According to DFT-PBEsol, InAl2GaPAs3 (Pm) has a m<sub>e</sub>* of 0.09 m₀.